First-principles data

formula  method  remark  result
the gas-phase protolysis Si(CH3)3(N(CH3)2) + HCOOH → Si(CH3)2(N(CH3)2)(OCHO) + CH4  ωB97M-V//ωB97X-D3(BJ)  -  ΔH of reaction at 298 K -121.4 kJ/mol; Gibbs free energy change for the reaction at 100 °C and 1 bar -110.0 kJ/mol; Gibbs free energy change for the reaction at 200 °C and 1 bar -106.7 kJ/mol; Gibbs free energy change for the reaction at 300 °C and 1 bar -103.4 kJ/mol; Gibbs free energy change for the reaction at 400 °C and 1 bar -99.9 kJ/mol
gas-phase reaction CoCp(CO)2 + NH3 → Co(NH2)(CO)2 + CpH  r²SCAN-D4//PBE0-D3(BJ)  not checked against measurements; a ground state's spin is unsure  enthalpy change of the reaction at 298 K 210.8 kJ/mol
the gas-phase reaction IrF5 + H2 → IrHF4 + HF  ωB97M(2)//PBE0-D3(BJ)  not checked against measurements; spin-orbit coupling is treated only roughly; a ground state's spin is unsure  enthalpy change of the reaction at 298 K -163.0 kJ/mol
gas-phase reaction NH2CH2CH2NH2 → CH2CHNH2 + NH3  ωB97M(2)//PBE0-D3(BJ)  not checked against measurements  molar reaction enthalpy at 298 K 32.3 kJ/mol